Simulation summary

crystal	system	theory	isotropic ¹⁷O HFCC [MHz]	uniaxial hyperfine constant b of the oxygen-17 nucleus (A∥ = a + 2b) [MHz]	spin-up minus spin-down electron count in the atom's Voronoi cell [electrons]
monoclinic hafnium oxide	Sr on the Hf site adjacent to W on the Hf site, charge -1, spin 1/2, about C1 symmetry, nucleus: O with 1 W at 1.91 Å, 1 Hf at 2.07 Å and 1 Sr at 2.46 Å, 1.91 Å from the atom with the most spin	DD-PBE0 on HSE06 geometries	0.48	-10.8	0.068